DFT results

Task: estimate the r2SCAN result for Ge replacing In (Ge_In) (site 1 of 2) in In3GaAl2Sb6 in P2, #3 (1 in every 6 substituted).
Answer: lattice constant a 6.345 Å, lattice constant b 6.384 Å, lattice constant c 9.970 Å, mean distance from the doped site to its 4 nearest neighbours 2.744 Å and change in volume per atom -0.556 %

Task: estimate the LDA result for Bi substituting for Si (site 4 of 6) in Si8CGe7 in Pmm2 (1 in 16) (remark: doubtful: it includes the strain energy of another functional's geometry).
Answer: substitution energy 1.52 eV

Task: estimate the HISS result for Sn2HfF8 in C2/m, #12.
Answer: calculated smallest direct gap 5.591 eV and hole mass (harmonic mean over directions) 1.106 m_e

Q: What does BLYP give for Sc replacing Ta (Sc_Ta) in LiNbO3-type lithium tantalate (1 in every 14 substituted)?
A: The net spin moment of the cell is 1.999 μB and the largest spin moment on one atom is 0.437 μB.

Task: estimate the r2SCAN result for a neutral missing Zn atom (v_Zn) (site 2 of 3) in Pt4AgZn5 in P4/mmm, #123 (40-atom host supercell, chemical potentials taken from the elemental phases).
Answer: formation energy 0.98 eV

Q: What does HSE06 give for a neutral N interstitial in LaScC in Pmmn (36-atom cell, from the pure elements) (remark: doubtful: it includes the strain energy of another functional's geometry)?
A: The formation energy is -2.45 eV.

Task: estimate the PBEsol result for In4P3As in P3m1, #156.
Answer: calculated widest gap near the Fermi level 0.242 eV and calculated gap between filled and empty levels 0.242 eV

Q: What does SevenNet-0 (machine-learned potential) give for neutral interstitial Cu (Cu_i) in BeY3CrS7 in P6_3, #173 (24-atom host supercell, chemical potentials taken from the elemental phases) (remark: not the ground state)?
A: The formation energy is 0.41 eV.

Q: What does MACE-MPA-0 (machine-learned potential) give for Ru5Ni3 in C2/m, #12?
A: The elastic Debye temperature is 478.7 K.

Q: What does rev-vdW-DF2 give for Bi replacing Sn (Bi_Sn) in CrSnO2 in P6_3/mmc, #194 (1 in every 8 substituted)?
A: The density of states within about 0.4 eV of the Fermi level is 0.162 states/eV per atom, the spin polarisation near the Fermi level is 28.37 %, the net spin moment of the cell is 23.62 μB and the largest spin moment on one atom is 2.869 μB.

Task: estimate the HSE06 result for K2Ag2GeS4 in Fddd, #70.
Answer: formation energy -0.77 eV per atom

Q: What does PBEsol give for TiRhPtAu(100) surface in I-4m2, #119 (11.9 Å slab)?
A: The calculated band gap is 0.00 eV.